Calculated properties

crystal & symmetry & theory & mixing energy relative to PbTe and SnTe in the Fm$\bar{3}$m structure [meV atom⁻¹] \\
\hline
SnPbTe$_2$ & P4/mmm & rVV10+SOC & 0.850 \\